Calculations on Ge2Al2S5 (#164) with PBE (remark: doubtful: it includes the strain energy of another functional's geometry) yield a ΔH_f of -0.62 eV per atom.
Experiment gives TiB2 (P6/mmm) a formation enthalpy of -304.2 kJ/mol (298 K, nitrogen equilibrium measurements). Calculations on AlB2-type titanium diboride (#191) with PBE yield a ΔH_f of -1.06 eV per atom.